First-principles data

compound & space group & case & theory & result \\
\hline
L12 Rh$_{3}$Ta & - & - & PET-OMAD-S (machine-learned potential) & lowest ω$_{opt}$(Γ) (< 0 if imaginary) 132.7 cm^-1 \\
MgHg4S4Se & R3m & +1.6% biaxial strain in the (0001) plane, other dimensions held & DFT (PBEsol) & lowest ω$_{opt}$(Γ) (< 0 if imaginary) 19.98 cm^-1 \\
Pb$_{2}$ClF$_{5}$ & No. 107 & - & optPBE-vdW & lowest ω$_{opt}$(Γ) (< 0 if imaginary) -51.17 cm^-1 \\
Ti$_{5}$WC$_{4}$Si$_{2}$ & No. 156 & - & DFT (PBEsol) & lowest ω$_{opt}$(Γ) (< 0 if imaginary) 84.50 cm^-1; 300 K lattice-scattering resistivity in the basal plane 18.90 μΩ·cm; phonon-limited resistivity along the c axis at 300 K 34.03 μΩ·cm; electron-phonon mass enhancement parameter λ 0.300; electronic mean free path at T = 300 K 9.272 nm \\
Ga$_{2}$PdS$_{4}$ & No. 12 & - & rVV10 & lowest ω$_{opt}$(Γ) (< 0 if imaginary) 27.14 cm^-1 \\
Ni$_{3}$MgS$_{4}$ & No. 215 & - & DFT (PBEsol) & lowest ω$_{opt}$(Γ) (< 0 if imaginary) 100.5 cm^-1 \\
PdScAs & No. 216 & - & PET-OMat-S (machine-learned potential) & lowest ω$_{opt}$(Γ) (< 0 if imaginary) 163.4 cm^-1; lattice thermal conductivity (κ$_{xx}$ + κ$_{yy}$ + κ$_{zz}$)/3 at 300 K 10.30 W m-1 K-1; isotopically pure lattice thermal conductivity κ$_{pure}$ at 300 K, averaged over x, y and z 10.51 W m-1 K-1 \\
RhNi$_{3}$ & No. 221 & - & DFT (r2SCAN) & lowest ω$_{opt}$(Γ) (< 0 if imaginary) 174.8 cm^-1 \\